First-principles data

With GGA-PBEsol, we obtain for AgZnIn₂ (space group R-3m, rhombohedral) ((0001) in-plane biaxial strain of +1.2%) a calculated bandgap energy of 0.00 eV.
Calculations on HfZrMo4O16 (space group C2) with GLLB-SC yield an electron effective mass of 1.96 m₀.